First-principles data

SrCaInN (space group Cmcm, No. 63) | BLYP (remark: doubtful: it includes the strain energy of another functional's geometry) | E_f: -0.71 eV per atom
SnBi3AsS7 (space group Cm, No. 8) | LDA (remark: doubtful: it includes the strain energy of another functional's geometry) | E_f: -0.45 eV per atom
Y3Sc2AlN6 (space group Cm, No. 8) | PBEsol | E_f: -1.70 eV per atom
Sr2TeSeV4O16 (space group C2/m, No. 12) | r²SCAN+rVV10 | E_f: -2.30 eV per atom